With DFT-PBEsol, we obtain for the band of the O-C stretch of CH3 bonded to O (the 2nd highest in wavenumber of 3 such; one mode per cell) at the reacting site before the step O-Hf(OMe)3* → O-HfH(OMe)2* + H2C=O (earlier: Hf(OMe)4 monomer binds at O-H and loses OMe as MeOH) on OH-terminated α-cristobalite SiO<sub>2</sub>(101) with 4.9 single Si-OH groups per nm² (A<sub>cell</sub> = 1.6 nm²) (remark: such values missed their lab check in r2SCAN+rVV10) a harmonic wavenumber of 1104 cm^-1.

Calculations on the band of the bend of CH bonded to two C and Ru (mixed with the C-C stretch of CH bonded to two C and Ru; the 3rd highest in wavenumber of 5 such; 2 modes per cell) at the reacting site after the step O-H* + RuCp2 → O-Ru(C5H5)* + CpH on α-Al<sub>2</sub>O<sub>3</sub>(0001) (hydroxylated, bridging OH: 15.3 nm⁻²) (A<sub>cell</sub> = 1.4 nm²) with rev-vdW-DF2 (remark: such values missed their lab check in r2SCAN+rVV10; the product may have lower forms) yield an intensity-weighted band center in the harmonic approximation of 970 cm^-1.

With DFT-r2SCAN, we obtain for F on O's site next to Y on Hf's site in HfSiO4 [I41/amd] (charge 0, Cs symmetry, local vibrational mode: the only one, mainly a stretch of Si-F, in a phonon gap) (remark: its lab check passed, but had no case like this) a harmonic wavenumber of 757 cm^-1 and a harmonic wavenumber for ²⁸Si → ³⁰Si substitution at a site 1.65 Å from the F atom of the defect of 748 cm^-1.

Calculations on a substitutional P impurity at the C site complexed with a substitutional Mg impurity at the Si site in 4H-carborundum (4H polytype, charge -1, C3v symmetry, local vibrational mode: the 3rd highest of 5, mostly of atoms other than the defect's Mg, 2-fold degenerate, in a phonon gap) with RPBE at r2SCAN's lattice (remark: its lab check passed, but had no case like this) yield a harmonic wavenumber of 711 cm^-1.

Calculations on the band of the wag of CH2 bonded to C and Zn (mixed with the rock of CH3 bonded to C; one mode per cell) at the reacting site after the step O-H* + ZnEt2 → O-ZnEt* + C2H6 on amorphous InGaZnO<sub>4</sub> surface carrying 6.9 × 10¹⁴ OH/cm² (A<sub>cell</sub> = 1.2 nm²) with r2SCAN+rVV10 (remark: such values missed their lab check in r2SCAN+rVV10; one small patch, and a learned potential made the glass; noisy force constants; the product may have lower forms) yield a harmonic wavenumber of 1190 cm^-1 and a vibrational wavenumber in the harmonic approximation with hydrogen exchanged for deuterium of 987 cm^-1.

Calculations on a substitutional O impurity at the As site complexed with a substitutional Be impurity at the Ga site in gallium monoarsenide (charge 0, C3v symmetry, local vibrational mode: the 2nd highest of 3, 2-fold degenerate) with HSE06 at r2SCAN's lattice yield a vibrational wavenumber in the harmonic approximation using a cell with 64 sites and a single k point of 401 cm^-1.

Calculations on the band of the bend of OH bonded to two Hf (mixed with the Hf-O stretch of OH bonded to two Hf; the 4th highest in wavenumber of 4 such; one mode per cell) at the reacting site after the step O-H* + O-Hf(OH)3* → (O)2Hf(OH)2* + H2O (earlier: HfCl4 binds at O-H and loses Cl as HCl, then H2O replaces the grafted group's Cl with OH, releasing HCl (three times)) on hydroxylated monoclinic HfO2(-111), with 2.3 terminal OH and 2.3 bridging OH per nm² (1.3 nm² cell) with r2SCAN+rVV10 (remark: such values missed their lab check in r2SCAN+rVV10; the product may have lower forms; less sure, as it couples to atoms that were held) yield a harmonic wavenumber of 609 cm^-1.

Calculations on a substitutional Sc impurity at the Ga site complexed with a substitutional Be impurity at the Ga site in gallium mononitride (charge 0, Cs symmetry, local vibrational mode: the 3rd highest of 5, in a phonon gap) with DFT-r2SCAN (remark: its lab check passed, but had no case like this) yield a harmonic wavenumber of 459 cm^-1.

Calculations on the band of the Si-O stretch of OH bonded to Si (mixed with the bend of OH bonded to Si; one mode per cell) at the reacting site after the step O-H* + HfCl4 → O-HfCl3* + HCl on (2×1)-reconstructed Si(100) surface with each dimer capped by one OH and one H and all OH on the same side of the row (A<sub>cell</sub> = 1.2 nm²) with rev-vdW-DF2 (remark: the product may have lower forms) yield a harmonic wavenumber of 773 cm^-1.

Calculations on the band of the antisymmetric C-H stretch of CH3 bonded to N (2 modes per cell) at the reacting site after the step NMe2* → MeN=CH2* + H* (earlier: NMe2 is adsorbed alone) on clean Ru(0001) surface (A<sub>cell</sub> = 1.0 nm²) with r2SCAN+rVV10 (remark: such values missed their lab check in r2SCAN+rVV10; the product may have lower forms) yield an intensity-weighted band center in the harmonic approximation of 3016 cm^-1, an anharmonic frequency (Morse estimate) of 2883 cm^-1 and a vibrational wavenumber in the harmonic approximation with hydrogen exchanged for deuterium of 2231 cm^-1.

With rev-vdW-DF2, we obtain for the band of the in-plane vibration of H bonded to three Mo (mixed with the bend of CH bonded to two C and Mo; the higher in wavenumber of 2 such; one mode per cell) at the reacting site after the step C5H5* → C5H4* + H* (earlier: Cp is adsorbed alone) on clean Mo(110) surface (A<sub>cell</sub> = 1.1 nm²) (remark: such values missed their lab check in r2SCAN+rVV10; the product may have lower forms) a harmonic wavenumber of 831 cm^-1.

Calculations on the band of the rock of GeH3 bonded to Si (mixed with the motion of the slab's own bonds; 4 modes per cell) at the reacting site after the step Ge2H6(g) → GeH3* + GeH3* (at the two atoms of one dimer (bare Si and bare Si)) on Si<sub>0.5</sub>Ge<sub>0.5</sub>(001)-(2×1) with all other surface sites capped by H (A<sub>cell</sub> = 2.5 nm²) with rev-vdW-DF2 (remark: the product may have lower forms) yield an intensity-weighted band center in the harmonic approximation of 452 cm^-1.